SCAN predicts that Al₄As₂PSb [#111] (remark: doubtful: it includes the strain energy of another functional's geometry) has a formation energy of -0.51 eV per atom. DFT-PBEsol gives As₂MoTa [#44] (biaxially strained by +2% in the (100) plane, cell otherwise fixed) a phonon-limited resistivity at 300 K of 28.9 μΩ cm. DFT-PBEsol gives Cd₂Hg₂SSe₃ [#156] (remark: without LO-TO splitting) a highest zone-center phonon of 254 cm⁻¹. DFT-r2SCAN gives GaNbPt [#216] a lowest optical phonon at the zone centre (negative if imaginary) of 188.8 cm⁻¹, a mean lattice thermal conductivity at 300 K of 26.44 W/(m K) and a mean lattice thermal conductivity at 300 K with a single isotope of each element of 27.05 W/(m K). PET-OMat-S (machine-learned potential) gives Au₃Mg₄Nb₂Pd₃ [#139] (remark: doubtful: the cell and its end members may not have kept one structure) an energy of mixing from Mg2NbPd3 and Mg2NbAu3 in the P4/mmm structure of -7.353 meV/atom. DFT (LDA) predicts that SSeTe₂V₂ [#156] (remark: doubtful) has a volume of 19.9 Å³ per atom. DFT (LDA) gives IrCu4Al5 [P4/m] a volume of 12.7 Å³ per atom. r2SCAN-L predicts that AgIrNi₂ [#166] (remark: doubtful: it includes the strain energy of another functional's geometry) has a formation energy of 0.17 eV per atom. HSE12 predicts that Hg₂Pb₄SSe₄Te [#8] has a volume of 34.2 Å³ per atom. DFT-r2SCAN gives HgK₂Se₄Si [#121] a volume of 27.6 Å³ per atom. PET-OMat-S+D3(BJ) (machine-learned potential) gives CZTS [#82] (ε_[001] = -3%, uniaxial) an energy relative to the unstrained cell of 2.301 meV/atom and a uniaxial stress, positive in tension of -1.201 GPa. DFT (LDA) predicts that Al₃AsInP₃ [#25] has a volume of 21.7 Å³ per atom. TM predicts that CdNi₂Si₂ [#139] has a formation energy of -0.22 eV per atom. DFT-r2SCAN gives AlB2N3 [P63mc] (-1.5% biaxial strain in the (0001) plane) a computed smallest direct gap of 5.556 eV. DFT-r2SCAN predicts that GaMg₃ [#221] has an elastic constant C44 of 29.97 GPa, a Poisson's ratio (Hill average) of 0.269, a longitudinal speed of sound in a polycrystal of 5.296 km/s, a transverse speed of sound in a polycrystal of 2.978 km/s and an elastic Debye temperature of 363.8 K. DFT-PBEsol predicts that GaPTi₂ [#166] has an elastic Debye temperature of 381.8 K. PET-OMat-S (machine-learned potential) predicts that CaNi₃Sc₂ [#123] has an elastic constant C44 of 29.94 GPa, a Poisson's ratio (Hill average) of 0.311, a longitudinal speed of sound in a polycrystal of 4.969 km/s, a transverse speed of sound in a polycrystal of 2.603 km/s and an elastic Debye temperature of 335.8 K. DFT-PBEsol gives C₂CrTi [#160] a formation energy of -0.46 eV per atom. DFT-PBEsol predicts that MgGePAs [R3m] has a formation energy of -0.18 eV per atom. DFT (LDA) gives AgInMnZn [#99] a mean Fermi velocity of 4.644 10⁵ m/s and a largest spin moment on one atom of 3.585 μB. DFT-HSE06 predicts that BGePSi [#9] has a highest zone-centre vibration of the computed cell of 771.9 cm⁻¹ and an energy of mixing from BSi2P and BGe2P in the I-42d structure of 0.852 meV/atom. DFT-PBEsol gives K₆OTe₂ [#164] an electron effective mass of 0.27 electron masses. As measured, unstrained TiO2 (rutile, P42/mnm) has a static permittivity of 100 (static). DFT-PBEsol gives titanium dioxide [#33] (ε_[010] = +2%, uniaxial) a static dielectric constant of 7.3. PET-OMat-S+D3(BJ) (machine-learned potential) predicts that HgMgS₄Zn₂ [#121] (remark: without LO-TO splitting) has a highest zone-center phonon of 383 cm⁻¹. As measured, RbWF6 (phase not stated) has a formation enthalpy of -2.897 eV/atom (single crystal). DFT-HSE06 gives rubidium hexafluorotungstate(V) [#148] (remark: doubtful: the cells may be in different spin or electronic states, so their differences needn't come from the stated change) a formation energy of -2.73 eV per atom. DFT-PBEsol predicts that AlN₃ScY [#156] has an elastic constant C33 of 428.7 GPa, an elastic constant C44 of 124.5 GPa, a Poisson's ratio (Hill average) of 0.249, a longitudinal speed of sound in a polycrystal of 8.563 km/s, a transverse speed of sound in a polycrystal of 4.952 km/s and an elastic Debye temperature of 730.7 K. WC gives stannite-type Cu₂HgSiTe₄ a lowest optical phonon at the zone centre (negative if imaginary) of 31.28 cm⁻¹. LAK predicts that BaGaPdSi₂ [#107] has a formation energy of -0.37 eV per atom. MACE-MPA-0 (machine-learned potential) gives InNiRuSc [#216] a bulk modulus of 139 GPa. HSE06+BSE gives BrClHNa [#8] (under biaxial strain of +1.5% in the (100) plane) a binding energy of the lowest direct exciton of 0.981 eV, an energy of the lowest bright exciton of 4.749 eV and a refractive index at 589 nm with excitons of 1.847. DFT-r2SCAN gives AgRh₂Y₃ [#123] (biaxially strained by +1.5% in the (001) plane, cell otherwise fixed) (remark: without LO-TO splitting) a highest zone-center phonon of 189 cm⁻¹. DFT (LDA) predicts that RuPd3 [Pm-3m] has a lowest optical phonon at the zone centre (negative if imaginary) of 166.8 cm⁻¹.